[PET-OMAD-S (machine-learned potential)] Sc2GaAl2N5 (R-3m), gallium-site tin, 1 in 4: energy of substitution = 1.43 eV
[HSE06 hybrid DFT] Sr5CaO6 (C2/m), oxygen-site sulfur (site 2 of 2), 1 in 24: energy of substitution = 2.28 eV